Calculated properties

VWO4 [I-4m2, #119] (starting from the F222 structure) was studied in LAK (remark: doubtful: it includes the strain energy of another functional's geometry), where its energy relative to the I-4m2 structure equals -0.17 meV/atom.
zinc-blende SnGe was studied in GFN1-xTB (tight binding), where its energy relative to the I-4m2 structure equals 130.6 meV/atom.
SiGe [P63/mmc, #194] was studied in revPBE (remark: doubtful: it includes the strain energy of another functional's geometry), where its energy relative to the I-4m2 structure equals 26.47 meV/atom.
Within r²SCAN, Li2NiCuO4 [P2/m] (remark: doubtful: it includes the strain energy of another functional's geometry) is found to have an energy relative to the I-4m2 structure of -20.95 meV/atom.
GeSb2Se4 [R3m, #160] was studied in r²SCAN (remark: doubtful: it includes the strain energy of another functional's geometry), where its energy relative to the I-4m2 structure equals -74.69 meV/atom.
HgCdSeTe [R3m, #160] was studied in PET-OMAD-S (machine-learned potential), where its energy relative to the I-4m2 structure equals 10.86 meV/atom.
Within rigid-ion Morse (force field), rutile-type SiO2 is found to have an energy relative to the I-4m2 structure of -7.68 meV/atom.
SiGa [F-43m, #216] was studied in r²SCAN (remark: doubtful: it includes the strain energy of another functional's geometry), where its energy relative to the I-4m2 structure equals -6.66 meV/atom.
HfVO4 [Pmn21] was studied in r2SCAN+rVV10 (remark: doubtful: it includes the strain energy of another functional's geometry), where its energy relative to the I-4m2 structure equals -24.62 meV/atom.
VTiO4 [Pmn21, #31] was studied in CHGNet 0.3.0 (machine-learned potential), where its energy relative to the I-4m2 structure equals -0.59 meV/atom.
GeSb2S4 [R3m, #160] was studied in PET-MAD-S 1.6 (machine-learned potential) (remark: doubtful: it includes the strain energy of another functional's geometry), where its energy relative to the I-4m2 structure equals -55.59 meV/atom.
SiSn [P63mc, #186] was studied in r²SCAN, where its energy relative to the I-4m2 structure equals -304.5 meV/atom.
PbSi [Pm-3m, #221] was studied in r²SCAN (remark: doubtful: it includes the strain energy of another functional's geometry), where its energy relative to the I-4m2 structure equals 97.00 meV/atom.